Computed values

formula; symmetry; theory; remark; CBM effective mass [m₀]
Sr3PbS4; Pm-3m; LDA (VWN); -; 0.18
BaHSI; P63mc; PBEsol; -; 0.72
LuScS2F2; Imma; r2SCAN+SOC; -; 0.47
SnGeS4; Pc; PBEsol; -; 0.33
Mg2Zn3Se5; I-4m2; TM; -; 0.15
Ba2SnF8; C2/m; MS1; -; 0.81
CaPb2SnTe4; P2/m; PBEsol; doubtful; 0.12
Ga2Si2O7; C2/m; TASK; -; 0.45
MgBeGe2As4; I-4; HSE06; -; 0.21
Ba2SbNbO6; C2/m; r2SCAN; doubtful; 0.51
Zr3TiN4O2; Cm; LDA; doubtful; 0.90
calcium thioaluminate; I422; LDA; doubtful; 0.52